Simulation summary

| crystal | symmetry | theory | remark | result |
|---|---|---|---|---|
| GaAs–GaP alloy (40% GaP) with Be and Sb doping concentrations of 10^17.9 and 10^20.5 cm⁻³, respectively, grown at 1000 °C with anion share 0.5 | - | HSE (33% exact exchange) defect energies in mass action | in holes, at the solubility limit | doping limit in cm⁻³ (log10) 19.86 |
| Be- and Si-decorated (10-12) TB in Re | - | PBE | - | excess energy per unit grain boundary area -0.486 J m-2; work of separation W_sep 5.72 J m-2; embrittlement energy 0.447 eV per solute |
| C11b Zr2Cu | - | r2SCAN | - | density 7.05 g/cm^3; formation energy ΔE_cp relative to the most competing phases -25 meV/atom; energy of cohesion 5.22 eV/atom; Fermi-level density of states 0.53 per eV per atom |
| CaThTe3 | C2/m, No. 12 | r2SCAN | - | density 5.57 g/cm^3; formation energy ΔE_cp relative to the most competing phases 23 meV/atom; energy of cohesion 4.56 eV/atom |